ZrTiAg (P4/nmm) / DFT-r2SCAN / (ρλ)_c: 18.52 10⁻¹⁶ Ω m²
Al<sub>2</sub>MgSi<sub>2</sub> (P-3m1) / DFT-r2SCAN / (ρλ)_c: 59.50 10⁻¹⁶ Ω m²